Simulation summary

r²SCAN+rVV10 gives OTh (Fm-3m) an average volume per atom of 16.3 A^3/atom.

r²SCAN, against HSE06's band edges gives interstitial H in CdIr2Se4 (Fd-3m) a donor level below the CBM of 0.61 eV, an acceptor level of interstitial hydrogen above the valence-band maximum of 1.07 eV and a deepest defect transition level, from the nearer of the VBM and CBM of 0.61 eV.

r2SCAN meta-GGA predicts that the (100) surface of CoLa2 (I4/mcm) has an E_vac − EF of 2.46 eV.

PBEsol predicts that Si: silicon with 1 C added and 3 Si removed, in charge state −2, structure 7dd8a9 has an E − E_initial of -2.11 eV.